DFT results

AlNbO4 [Pbcn], (010) slab, slab thickness = 11.3 Å by r2SCAN meta-GGA -> electron affinity 3.91 eV